First-principles data

Q: What does r²SCAN+U+rVV10 give for Mn2TeI8 in C2/m?
A: The manganese 3d occupation number per atom is 5.3, the occupied Mn 3d band centre relative to the VBM is -3.83 eV, the tellurium 5s occupation number per atom is 2.0, the occupied Te 5s band centre relative to the VBM is -11.73 eV, the tellurium 5p occupation number per atom is 3.3 and the iodine 5p occupation number per atom is 5.3.

Q: What does r²SCAN+rVV10 give for C₄H₁₄MnN₈O₆ in P1̄?
A: The manganese 3d occupation number per atom is 5.2, the occupied Mn 3d band centre relative to the VBM is -1.91 eV, the carbon 2p occupation number per atom is 2.1, the occupied C 2p band centre relative to the VBM is -6.37 eV, the oxygen 2p occupation number per atom is 5.1 and the occupied O 2p band centre relative to the VBM is -5.83 eV.

Task: estimate the r²SCAN+rVV10 result for WMoTeSe₂S in P3m1.
Answer: tungsten 5d occupation number per atom 5.1, barycentre of the filled part of the W 5d band referenced to the Fermi energy -2.95 eV, molybdenum 4d occupation number per atom 5.1, barycentre of the filled part of the Mo 4d band referenced to the Fermi energy -3.64 eV, tellurium 5s occupation number per atom 1.8 and barycentre of the filled part of the Te 5s band referenced to the Fermi energy -11.46 eV

Q: What does r²SCAN give for LaRu₂Si₂ in I4/mmm?
A: The lanthanum 5d occupation number per atom is 2.1, the barycentre of the filled part of the La 5d band referenced to the Fermi energy is -2.81 eV, the lanthanum 4f occupation number per atom is 0.2, the barycentre of the filled part of the La 4f band referenced to the Fermi energy is -2.01 eV, the ruthenium 4d occupation number per atom is 7.5 and the barycentre of the filled part of the Ru 4d band referenced to the Fermi energy is -2.49 eV.

Task: estimate the r²SCAN result for Y₂V₄Al₃N₃ in C2/c.
Answer: yttrium 4d occupation number per atom 2.0, barycentre of the filled part of the Y 4d band referenced to the Fermi energy -2.80 eV, vanadium 3d occupation number per atom 3.7, barycentre of the filled part of the V 3d band referenced to the Fermi energy -2.12 eV, aluminum 3p occupation number per atom 2.4 and barycentre of the filled part of the Al 3p band referenced to the Fermi energy -2.97 eV

Task: estimate the r²SCAN result for Hf₂Co₂Ir in P4/mbm.
Answer: hafnium 5d occupation number per atom 3.1, barycentre of the filled part of the Hf 5d band referenced to the Fermi energy -2.74 eV, cobalt 3d occupation number per atom 7.9, barycentre of the filled part of the Co 3d band referenced to the Fermi energy -2.08 eV, iridium 5d occupation number per atom 8.0 and barycentre of the filled part of the Ir 5d band referenced to the Fermi energy -2.68 eV

Q: What does r²SCAN+rVV10 give for C₂₆H₁₄Cl₂N₂O₄ in P1̄?
A: The nitrogen 2p occupation number per atom is 3.0, the occupied N 2p band centre relative to the VBM is -7.11 eV, the chlorine 3p occupation number per atom is 5.1 and the occupied Cl 3p band centre relative to the VBM is -3.73 eV.

Task: estimate the r²SCAN result for Cu2HgSiTe2S2 in C2.
Answer: copper 3d occupation number per atom 9.8, occupied Cu 3d band centre relative to the VBM -2.09 eV, mercury 5d occupation number per atom 10, occupied Hg 5d band centre relative to the VBM -7.43 eV, silicon 3p occupation number per atom 2.3 and tellurium 5s occupation number per atom 1.8

Task: estimate the r²SCAN result for Ag₂PdF₄ in I4/mmm.
Answer: silver 4d occupation number per atom 10, occupied Ag 4d band centre relative to the VBM -1.04 eV, palladium 4d occupation number per atom 8.4, occupied Pd 4d band centre relative to the VBM -1.44 eV, fluorine 2p occupation number per atom 5.6 and occupied F 2p band centre relative to the VBM -4.17 eV

Task: estimate the r²SCAN result for Ti₂AgGa in P4/mmm.
Answer: titanium 3d occupation number per atom 2.9, barycentre of the filled part of the Ti 3d band referenced to the Fermi energy -1.59 eV, silver 4d occupation number per atom 9.7, barycentre of the filled part of the Ag 4d band referenced to the Fermi energy -5.30 eV, gallium 4s occupation number per atom 1.1 and barycentre of the filled part of the Ga 4s band referenced to the Fermi energy -7.03 eV

Q: What does r²SCAN give for Ce4Mo4Al7C3 in P-1?
A: The cerium 5d occupation number per atom is 2.5, the barycentre of the filled part of the Ce 5d band referenced to the Fermi energy is -2.38 eV, the cerium 4f occupation number per atom is 1.0, the barycentre of the filled part of the Ce 4f band referenced to the Fermi energy is -0.52 eV, the molybdenum 4d occupation number per atom is 5.1 and the barycentre of the filled part of the Mo 4d band referenced to the Fermi energy is -2.93 eV.

Q: What does r²SCAN+rVV10 give for Tl₂U₃S₈ in C2/m?
A: The thallium 6s occupation number per atom is 1.9, the barycentre of the filled part of the Tl 6s band referenced to the Fermi energy is -4.46 eV, the thallium 6p occupation number per atom is 0.8, the uranium 6d occupation number per atom is 2.5, the uranium 5f occupation number per atom is 2.8 and the barycentre of the filled part of the U 5f band referenced to the Fermi energy is -1.44 eV.

Q: What does r²SCAN+rVV10 give for Ba4RhAuZn2 in P-6m2?
A: The zinc 3d occupation number per atom is 10 and the barycentre of the filled part of the Zn 3d band referenced to the Fermi energy is -7.44 eV.

Task: estimate the r²SCAN result for Zr₃NiPtAuZn₃ in P6̄.
Answer: zirconium 4d occupation number per atom 3.3, barycentre of the filled part of the Zr 4d band referenced to the Fermi energy -2.34 eV, nickel 3d occupation number per atom 8.8, barycentre of the filled part of the Ni 3d band referenced to the Fermi energy -2.33 eV, platinum 5d occupation number per atom 8.9 and barycentre of the filled part of the Pt 5d band referenced to the Fermi energy -4.06 eV

Q: What does r²SCAN+rVV10 give for Sn3Se2S in P-3m1?
A: The tin 5s occupation number per atom is 1.9, the barycentre of the filled part of the Sn 5s band referenced to the Fermi energy is -6.39 eV, the tin 5p occupation number per atom is 1.7, the selenium 4p occupation number per atom is 4.5, the barycentre of the filled part of the Se 4p band referenced to the Fermi energy is -3.72 eV and the sulfur 3p occupation number per atom is 4.6.

Task: estimate the r²SCAN+rVV10 result for Cd₂NpI₈ in C2/m.
Answer: cadmium 4d occupation number per atom 10, occupied Cd 4d band centre relative to the VBM -8.08 eV, neptunium 6d occupation number per atom 2.3, neptunium 5f occupation number per atom 4.0, occupied Np 5f band centre relative to the VBM -1.27 eV and iodine 5p occupation number per atom 5.3

Q: What does r²SCAN give for NiPt₁₂Zn₃ in P4/mmm?
A: The nickel 3d occupation number per atom is 8.7, the barycentre of the filled part of the Ni 3d band referenced to the Fermi energy is -1.96 eV, the platinum 5d occupation number per atom is 9.0, the barycentre of the filled part of the Pt 5d band referenced to the Fermi energy is -3.44 eV, the zinc 3d occupation number per atom is 10 and the barycentre of the filled part of the Zn 3d band referenced to the Fermi energy is -7.19 eV.

Task: estimate the r²SCAN result for Mn2Ni5Zn2 in C2/m.
Answer: manganese 3d occupation number per atom 5.7, barycentre of the filled part of the Mn 3d band referenced to the Fermi energy -2.80 eV, nickel 3d occupation number per atom 8.9, barycentre of the filled part of the Ni 3d band referenced to the Fermi energy -2.08 eV, zinc 3d occupation number per atom 10 and barycentre of the filled part of the Zn 3d band referenced to the Fermi energy -7.50 eV

Task: estimate the r²SCAN result for cadmium pyroantimonate in Fd3̄m.
Answer: cadmium 4d occupation number per atom 10, occupied Cd 4d band centre relative to the VBM -6.07 eV, antimony 5s occupation number per atom 0.6, occupied Sb 5s band centre relative to the VBM -8.99 eV, antimony 5p occupation number per atom 1.1 and occupied Sb 5p band centre relative to the VBM -5.49 eV

Q: What does r²SCAN give for CaRhPtGa₂ in P4/nmm?
A: The gallium 4p occupation number per atom is 2.2 and the barycentre of the filled part of the Ga 4p band referenced to the Fermi energy is -3.26 eV.

Task: estimate the r²SCAN result for Sc₄SiSeS₂ in P2/m.
Answer: sulfur 3p occupation number per atom 4.8 and barycentre of the filled part of the S 3p band referenced to the Fermi energy -5.30 eV

Q: What does r²SCAN+rVV10 give for C₁₀H₁₀ClNO₃ in P2₁?
A: The carbon 2p occupation number per atom is 2.6, the occupied C 2p band centre relative to the VBM is -5.37 eV, the hydrogen 1s occupation number per atom is 0.7, the occupied H 1s band centre relative to the VBM is -5.79 eV, the oxygen 2p occupation number per atom is 4.5 and the occupied O 2p band centre relative to the VBM is -4.02 eV.

Task: estimate the r²SCAN+U result for Ba₃Ho₂Cu₂PtO₁₀ in C2/m.
Answer: barium 5p occupation number per atom 5.9, occupied Ba 5p band centre relative to the VBM -11.24 eV, holmium 5d occupation number per atom 1.3, occupied Ho 5d band centre relative to the VBM -2.86 eV, copper 3d occupation number per atom 9.3 and occupied Cu 3d band centre relative to the VBM -3.84 eV

Q: What does r²SCAN+rVV10 give for chlorofluoromethane in P2₁?
A: The carbon 2p occupation number per atom is 2.5, the occupied C 2p band centre relative to the VBM is -5.22 eV, the hydrogen 1s occupation number per atom is 0.7, the occupied H 1s band centre relative to the VBM is -5.23 eV, the chlorine 3p occupation number per atom is 5.1 and the occupied Cl 3p band centre relative to the VBM is -1.35 eV.